DFT results

Y<sub>6</sub>Rh<sub>2</sub>N (space group P2<sub>1</sub>/c, no. 14) | r²SCAN | E<sub>form</sub> -0.86 eV atom⁻¹
TiNbSb (space group I4/mmm) | r²SCAN | E<sub>form</sub> -0.47 eV atom⁻¹